First-principles data

formula, space group, system, functional, remark, result
monoclinic Na5WSbSe8, "C2, #5", "element: Na, temperature: 600, vacancies: 2", "PET-MAD corrected by r²SCAN+rVV10, by classical dynamics", -, "log₁₀ D*(Na) (value or upper bound, 600 K, 2% Na vacancies, MD with a DFT-corrected MLIP) -4.82 cm²/s; log₁₀ of the 600 K Na ionic conductivity σ (Na vacancy fraction 2%, may be an upper limit) 0.00 log₁₀ of S/cm; Ea for Na diffusion (2% Na-site vacancies, DFT-corrected MLIP-MD) 0.12 eV"
monoclinic Na7O2(PO4), "Cm, #8", "element: Na, temperature: 600, vacancies: 2", "PET-OMAD corrected by PBEsol, by classical dynamics", from simulated cells that differ widely, "log₁₀ D*(Na) (value or upper bound, 600 K, 2% Na vacancies, MD with a DFT-corrected MLIP) -5.85 cm²/s; log σ_ion (or upper bound) for Na from DFT-corrected MLIP MD at T = 600 K and 2% Na-site vacancy concentration -0.73 S/cm; Ea for Na diffusion (2% Na-site vacancies, DFT-corrected MLIP-MD) 0.28 eV"
tetragonal Na6WSiS8, "I-4, #82", "element: Na, temperature: 600, vacancies: 2", "PET-MAD corrected by r²SCAN, by classical dynamics", -, "log₁₀ D*(Na) (value or upper bound, 600 K, 2% Na vacancies, MD with a DFT-corrected MLIP) -5.72 cm²/s; log₁₀ of the 600 K Na ionic conductivity σ (Na vacancy fraction 2%, may be an upper limit) -0.60 log₁₀ of S/cm; Ea for Na diffusion (2% Na-site vacancies, DFT-corrected MLIP-MD) 0.22 eV"
Na5WSbS8, P-4, "element: Na, temperature: 600, vacancies: 2", "PET-MAD corrected by r²SCAN, by classical dynamics", -, "log₁₀ D*(Na) (value or upper bound, 600 K, 2% Na vacancies, MD with a DFT-corrected MLIP) -4.72 cm²/s; log₁₀ of the 600 K Na ionic conductivity σ (Na vacancy fraction 2%, may be an upper limit) 0.20 log₁₀ of S/cm; Ea for Na diffusion (2% Na-site vacancies, DFT-corrected MLIP-MD) 0.12 eV"